Computed values

crystal, symmetry, system, theory, remark, Si-29 contact hyperfine constant [MHz], anisotropic part b of the silicon-29 hyperfine interaction (where A∥ = a + 2b) [MHz]
3C-SiC, No. 216, "complex formed by the Si vacancy and a P substitutional on Si, 3C polytype, charge -1, spin 1, about Cs symmetry, nucleus: Si with 4 C at 1.82 to 1.91 Å, 3.67 Å from the atom with the most spin", DFT-HSE06, the isotropic part lacks core polarization, 12.7, 0.11